Within DFT-PBE, LiHo12Mn6 in Im-3 is found to have a length of lattice vector a of 9.699 Å.
nickeline (AsNi) (biaxially strained by -2% in the (0001) plane) was studied in DFT-PBEsol, where its length of lattice vector a equals 3.529 Å, its unit cell dimension c equals 5.053 Å, its density ρ equals 8.145 g/cm³, its mean NN distance equals 2.397 Å, its minimum distance from As to its nearest neighbors equals 2.397 Å and its first-shell As bond distance (max.) equals 2.397 Å. As measured, unstrained AsNi (AsNi type, P63/mmc) has a = 3.6, c = 5 Å. As measured, unstrained AsNi (niccolite, P63/mmc) has a density of 8 g/cm³.
Within DFT-PBEsol, HfSi3O8 in Fmm2 (at 6 GPa) is found to have a length of lattice vector a of 5.405 Å, a b of 12.77 Å, a unit cell dimension c of 13.44 Å, a density ρ of 2.799 g/cm³, a mean NN distance of 1.619 Å and a minimum distance from Si to its nearest neighbors of 1.590 Å.
F9K5Mn in Pmc2_1, orthorhombic was studied in PBE+U, where its length of lattice vector a equals 7.649 Å, its b equals 11.04 Å and its unit cell dimension c equals 6.483 Å.
Within rev-vdW-DF2, NbReS8W2 in Pmm2, orthorhombic is found to have a length of lattice vector a of 3.181 Å, a b of 12.39 Å, a unit cell dimension c of 5.511 Å, a density ρ of 6.909 g/cm³, a mean NN distance of 2.413 Å and a minimum distance from Re to its nearest neighbors of 2.398 Å.
Within DFT-PBEsol, MgSe2Sr in R-3m, rhombohedral is found to have a length of lattice vector a of 4.125 Å, a unit cell dimension c of 20.17 Å, a density ρ of 4.524 g/cm³, a mean NN distance of 2.857 Å, a minimum distance from Mg to its nearest neighbors of 2.793 Å and a first-shell Mg bond distance (max.) of 2.793 Å.
LaPb2NbO6 in Amm2 (-0.75% biaxial strain in the (001) plane) was studied in DFT-PBE, where its length of lattice vector a equals 7.985 Å, its b equals 6.526 Å, its unit cell dimension c equals 7.136 Å, its density ρ equals 6.629 g/cm³, its mean NN distance equals 2.084 Å and its minimum distance from O to its nearest neighbors equals 1.825 Å.
Within DFT-PBEsol, ordered Ba0.5Sr0.5O in R-3m, rhombohedral is found to have a length of lattice vector a of 3.760 Å, a unit cell dimension c of 18.52 Å, a density ρ of 5.645 g/cm³, a mean NN distance of 2.637 Å, a minimum distance from Ba to its nearest neighbors of 2.721 Å and a first-shell Ba bond distance (max.) of 2.721 Å.